First-principles data

the gas-phase dissociation LaBr2(NH2) → LaBr2 + NH2 | CCSD(T)//ωB97X-D3(BJ) (remark: not checked against measurements) | bond dissociation energy at 0 K: 4.27 eV
amorphous In-Zn oxide (In:Zn = 1:3), O atom (bonded to 3 In; to 4 In without the defect; 2.80 Å from the defect) at an O vacancy (charge +2; the missing O was bonded to 4 In; nearest metals In at 2.2 Å, In at 2.5 Å, In at 2.6 Å, In at 2.6 Å and Zn at 2.9 Å) | r2SCAN (remark: such values missed their lab check; a learned potential made the glass) | quadrupole coupling C_Q of ¹⁷O: -3.43 MHz | field-gradient asymmetry η: 0.89
solution-phase equilibrium [BiF(H2O)7]²⁺ ⇌ [BiF(OH)(H2O)3]⁺ + H⁺ + 3 H2O (solvent: water) | ωB97M-V/SMD//B3LYP-D4 with 12 explicit outer waters plus a DLPNO-CCSD(T) correction found without them (remark: the same calculation in ωB97M-V/SMD missed its lab check; the method's mean absolute error on like measurements is 1.9 log units) | pKa at 25 °C: 1.8
CaF2 (Fm-3m), Sc on Ca's site | HSE06 (remark: less sure for a partly filled d or f shell; a charge may not be stable; the host's gap may be too narrow; this method missed its lab check) | transition level above valence band (0/-2): 9.39 eV | transition level below conduction band (0/-2): 0.06 eV